Formula; Space group; System; Functional; Seebeck coefficient without doping at 600 K [μV/K]
HfTeS; P2/m; temperature: 600; a constant relaxation time in r²SCAN with spin-orbit coupling; -2
ScWB4; Cmmm; temperature: 600, bands: hse06; Boltzmann transport at a constant relaxation time (r²SCAN's bands fitted to HSE06's, with spin-orbit coupling); -52
Pb2GeTeSe2; P3m1; temperature: 600, bands: hse06; Boltzmann transport at a constant relaxation time (r²SCAN's bands fitted to HSE06's, with spin-orbit coupling); -81
AuSbTe; C2/c; temperature: 600, bands: hse06; Boltzmann transport at a constant relaxation time (r²SCAN's bands fitted to HSE06's, with spin-orbit coupling); -70